Calculated properties

## gas-phase reaction GeCl₂(OCH₃)₂ + CH₃OH → GeCl(OCH₃)₃ + HCl
transition-state theory with Eckart tunneling on r²SCAN-D4//ωB97X-D3(BJ) results
remark: the same calculation in ωB97M-V missed its lab check on rates
log10 of the rate constant in cm³ molecule⁻¹ s⁻¹ (100 °C, high-pressure limit): -21.1
log10 of the rate constant in cm³ molecule⁻¹ s⁻¹ (200 °C, high-pressure limit): -19.8
log10 of the rate constant in cm³ molecule⁻¹ s⁻¹ (300 °C, high-pressure limit): -18.9
log10 of the rate constant in cm³ molecule⁻¹ s⁻¹ (400 °C, high-pressure limit): -18.2

## gas-phase insertion TaH3Cp2 + SiCl2 → TaH2(SiHCl2)Cp2
transition-state theory with Eckart tunneling on PBE0-D3(BJ)//ωB97X-D3(BJ) results
remark: the same calculation in ωB97M-V missed its lab check on rates; overstated, as the saddle lies below the reactants; may be far slower at low pressure
log10 of the rate constant in cm³ molecule⁻¹ s⁻¹ (100 °C, high-pressure limit): -9.6
log10 of the rate constant in cm³ molecule⁻¹ s⁻¹ (200 °C, high-pressure limit): -9.6
log10 of the rate constant in cm³ molecule⁻¹ s⁻¹ (300 °C, high-pressure limit): -9.8
log10 of the rate constant in cm³ molecule⁻¹ s⁻¹ (400 °C, high-pressure limit): -10.4

## the gas-phase protolysis MoBr4 + CH3OH → Mo(CH3O)Br3 + HBr
transition-state theory with Eckart tunneling on ωB97M-V//ωB97X-D3(BJ) results
remark: this method missed its lab check on rates
log10 of the rate constant in cm³ molecule⁻¹ s⁻¹ (100 °C, high-pressure limit): -15.2
log10 of the rate constant in cm³ molecule⁻¹ s⁻¹ (200 °C, high-pressure limit): -14.9
log10 of the rate constant in cm³ molecule⁻¹ s⁻¹ (300 °C, high-pressure limit): -14.6
log10 of the rate constant in cm³ molecule⁻¹ s⁻¹ (400 °C, high-pressure limit): -14.4

## vapor-phase oxidative addition (OA) step IrCl₃ + HI → IrHCl₃I
transition-state theory with Eckart tunneling on r²SCAN-D4//ωB97X-D3(BJ) results
remark: the same calculation in ωB97M-V missed its lab check on rates; overstated, as the saddle lies below the reactants; may be far slower at low pressure; strong spin-orbit coupling is left out
log10 of the rate constant in cm³ molecule⁻¹ s⁻¹ (100 °C, high-pressure limit): -9.6
log10 of the rate constant in cm³ molecule⁻¹ s⁻¹ (200 °C, high-pressure limit): -9.6
log10 of the rate constant in cm³ molecule⁻¹ s⁻¹ (300 °C, high-pressure limit): -9.6
log10 of the rate constant in cm³ molecule⁻¹ s⁻¹ (400 °C, high-pressure limit): -9.8